Calculations on a Zr atom (bonded to 4 Cl, and to 2 N of the surface) of intact adsorbed ZrCl4 on a-Si3N4 with 4.3 NH2/nm² and 4.3 NH/nm² (coverage 0.86 per nm²) with r2SCAN+rVV10 (remark: one small patch, and a learned potential made the glass; the surface is metastable, as it has a lower form) yield a d_min(Zr–Cl) of 2.36 Å, a maximum Zr–Cl bond length of 2.47 Å, a shortest Zr(adsorbate)–N(surface) bond length of 2.34 Å, a d_max(Zr–N_surf) of 2.39 Å and a perpendicular height above the outermost heavy atom of the adsorbate-free substrate of 0.8 Å.